When SrZnSn in P63/mmc is calculated with HSE06 with spin-orbit coupling, the band gap by HSE06 with spin-orbit coupling is 0.00 eV and the inversion energy by HSE06 (negative if inverted) is 0.32 eV.
When trigonal Zn₂SnSb₂Te in No. 156 is calculated with HSE06 with spin-orbit coupling, the band gap by HSE06 with spin-orbit coupling is 0.00 eV and the inversion energy by HSE06 (negative if inverted) is -0.31 eV.
When rhombohedral GaGe₂Sb in No. 160 is calculated with HSE06 with spin-orbit coupling, the band gap by HSE06 with spin-orbit coupling is 0.00 eV and the inversion energy by HSE06 (negative if inverted) is -0.01 eV.
When TlSbTe2 in R-3m is calculated with HSE06 with spin-orbit coupling, the band gap by HSE06 with spin-orbit coupling is 0.00 eV and the inversion energy by HSE06 (negative if inverted) is 0.01 eV.
We ran HSE06 with spin-orbit coupling on orthorhombic In₂BiSb in No. 65 and found that its band gap by HSE06 with spin-orbit coupling is 0.00 eV and its inversion energy by HSE06 (negative if inverted) is -0.47 eV.